Calculated properties

Calculations on the (100) facet of Cr₂AlB₂ MAB phase (thickness t = 4.4 Å) with GGA-PBEsol yield a net spin moment of 0.45 μ_B/atom.

Calculations on Al on the Sn site (Al_{Sn}) (site 3 of 3) in BaSn₃S₄ [Pm, monoclinic] (on 1 of 12 sublattice sites) with r²SCAN yield a theoretical maximum gap around the Fermi energy of 0.412 eV and a theoretical HOMO-LUMO gap of 0.000 eV.

Calculations on the (100) surface of BaZn2AlSn [I4mm] (6.9 Å film) with r²SCAN+D3(BJ)+SOC yield a surface energy of 0.95 J/m².

With r²SCAN, we obtain for V substituting for Mo (site 1 of 2) in gamma'-MoC [P63/mmc] (1 in 16) an a-axis lattice constant of 2.911 angstrom, a lattice parameter c of 11.32 angstrom, an average of the 6 shortest interatomic distances from the doping site of 2.165 angstrom and a volume change per atom of -0.619 %.

Calculations on Sc₂PTe₂ [R3̄m, rhombohedral] with HSE06+D3(BJ) (remark: doubtful: it includes the strain energy of another functional's geometry) yield a ΔH_f of -1.32 eV per atom.

Calculations on the (001) facet of CdGeO₃ perovskite [Pnma, orthorhombic] (thickness t = 10.5 Å) with r²SCAN+D3(BJ)-ATM yield a surface energy of 1.24 J/m².

Calculations on the (001) facet of SrNi₂Ga₂ [Fddd, orthorhombic] (thickness t = 9.4 Å) with r²SCAN+rVV10 yield a work function of 3.60 eV.

With HSE, we obtain for the (110) facet of half-Heusler VRuSb (thickness t = 10.6 Å) an electron affinity of 4.12 eV.

With r²SCAN+rVV10, we obtain for Co₃C₂Se₂O₁₀ [C2/m, monoclinic] a largest single-site spin moment (m_max) of 2.642 μB.

Calculations on SrAl₅Ga [P4mm, tetragonal] with optB88-vdW (remark: doubtful: it includes the strain energy of another functional's geometry) yield a ΔH_f of -0.21 eV per atom.

With HSE, we obtain for a neutral vacant Pd site (Vac_{Pd}) (site 2 of 5) in ZrPd₁₄Bi [P4/mmm, tetragonal] (32-atom simulation cell, with respect to the elemental phases) (remark: doubtful: it includes the strain energy of another functional's geometry) a formation energy E_f of 1.16 eV.

With MACE-MPA-0 (machine-learned potential), we obtain for ordered Si₂.₅Ge₀.₅SnC [Cm, monoclinic] a volume per atom of 18.8 Å^3/atom.

With r²SCAN, we obtain for the (100) surface of CaAu4Cd2 [I4/mmm] (7.1 Å film) a surface energy of 0.97 J/m².

Calculations on Hf4Zr8AgAu3 [I4/mmm] with r²SCAN yield a volume per atom of 21.3 Å^3/atom.

With N12, we obtain for CoNi₄Ag₃ [Cmmm, orthorhombic] a DOS within ~0.4 eV of E_F of 1.227 states/eV per atom, a spin polarization near E_F of -62.31 % and a largest single-site spin moment (m_max) of 1.737 μB.

Calculations on the (010) facet of PtPdIn [C2/m, monoclinic] (thickness t = 8.2 Å) with PET-OMat-S (machine-learned potential) yield a surface energy of 1.22 J/m².

Calculations on Bi on the Ge site (Bi_{Ge}) (site 2 of 4) in SnGe₂Se₂Te [P3m1, trigonal] (on 1 of 12 sublattice sites) with r²SCAN yield a theoretical maximum gap around the Fermi energy of 0.257 eV and a theoretical HOMO-LUMO gap of 0.000 eV.

Calculations on the (010) facet of Na₂TlAs [P2₁/m, monoclinic] (thickness t = 6.8 Å) with HISS+SOC yield an electron affinity of 2.89 eV.

Calculations on In on the Pb site (In_{Pb}) in Sr₄HgPb₂ [R3̄m, rhombohedral] (on 1 of 8 sublattice sites) with r²SCAN yield a substitution energy of 1.06 eV.

With HSE06+D3(BJ), we obtain for Br substituting for S (site 2 of 5) in Zr3Ti2S10 [P-1] (1 in 20) a theoretical maximum gap around the Fermi energy of 0.968 eV and a theoretical HOMO-LUMO gap of 0.000 eV.

Calculations on the (101̄0) facet of CoPdSn₂ [P3̄m1, trigonal] (thickness t = 13.6 Å) with BLYP (remark: doubtful: it includes the strain energy of another functional's geometry) yield a surface energy of 0.64 J/m².

Calculations on Ti₂Co₇ [Fmmm, orthorhombic] with r²SCAN (remark: doubtful) yield a net spin moment of 1.05 μ_B/atom.

With optB88-vdW, we obtain for the (110) facet of Ti₂TaMn [P4/mmm, tetragonal] (thickness t = 16.8 Å) a DOS within ~0.2 eV of E_F of 0.967 states/eV per atom.

Calculations on BaPdNiGa [R3m, rhombohedral] with r²SCAN yield a ΔH_f of -0.49 eV per atom.